Computed values

HSE gives a B dopant on a C site (B_C) in 3C-SiC (3C polytype, charge +1, spin 1, about C3v symmetry, nucleus: Si with 3 C at 1.89 Å and 1 B at 1.93 Å, 1.93 Å from the atom with the most spin) (remark: the ground state is unsure; the isotropic part lacks core polarization) a principal ²⁹Si hyperfine value (smallest in size) of 19.1 MHz, a principal ²⁹Si hyperfine value (middle in size) of 19.1 MHz and a principal ²⁹Si hyperfine value (largest in size) of 20.8 MHz.
HSE predicts that a C–C defect pair (C_Si–C_i) in Si (charge 0, spin 1, about D2d symmetry, nucleus: Si with 4 Si at 2.35 Å, 5.49 Å from the atom with the most spin, mean of 8 alike) (remark: the isotropic part lacks core polarization) has a principal ²⁹Si hyperfine value (smallest in size) of -5.61 MHz, a principal ²⁹Si hyperfine value (middle in size) of -5.81 MHz and a principal ²⁹Si hyperfine value (largest in size) of -7.50 MHz.
HSE predicts that an As dopant on a N site (As_N) in beta-Si3N4 [No. 176] (charge -3, spin 1/2, on the N site with 3 Si at a mean 1.74 Å, about C1 symmetry, nucleus: Si with 3 N at 1.86 to 1.88 Å, 2.67 Å from the atom with the most spin) (remark: this charge is never the stable one; the isotropic part lacks core polarization) has a principal ²⁹Si hyperfine value (smallest in size) of 11.2 MHz, a principal ²⁹Si hyperfine value (middle in size) of 50.0 MHz and a principal ²⁹Si hyperfine value (largest in size) of 53.1 MHz.